Computed values

- strontium cerium oxide Sr2CeO4 (Pbam, no. 55), (100) facet, 9.1 Å film: r2SCAN meta-GGA electron affinity 2.9 eV
- TiK2Br4I2 (001) surface (C2/m, no. 12), 18.7 Å film: rev-vdW-DF2 electron affinity 4.9 eV
- In2B2PAs3 (010) surface (Cm, no. 8), 5.6 Å film: r2SCAN meta-GGA electron affinity 4.9 eV
- ordered Mg0.25Zn0.75Te, (11-20)-cut slab, about 11 Å thick: HISS electron affinity 2.9 eV
- potassium manganese mercury chloride K2MnHgCl6 (P-1, no. 2), (110) facet, 3.6 Å film: HSE06 hybrid DFT (remark: not the ground state) electron affinity 3.1 eV
- ordered Si0.5Ge0.5 (0001) surface (P-6m2, no. 187), 6.4 Å film, hydrogen-capped: DFT-LDA electron affinity 3.7 eV
- ordered Sc0.5Al0.5N, (001)-cut slab, about 8 Å thick ({100} on the underlying cubic axes): optB86b-vdW electron affinity 2.5 eV
- hafnium tin selenide HfSn2Se6 (P-31m, no. 162), two-dimensional structure, 1 layer: DFT (PBEsol) electron affinity 5.7 eV
- ordered HfS1.6Se0.4 (C2/m, no. 12), two-dimensional structure, 1 layer: HISS electron affinity 4.9 eV
- indium gallium aluminum phosphide InGaAlP3 (Cc, no. 9), (010) facet, 17.8 Å film: v2-sregTM electron affinity 4.1 eV
- Al5PAsSb3 (11-20) surface (R3m, no. 160), 8.4 Å film: rVV10 electron affinity 4.2 eV
- AlTlPo2 (101) surface (I4/mcm, no. 140), 5.4 Å film: DFT (PBEsol) electron affinity 3.6 eV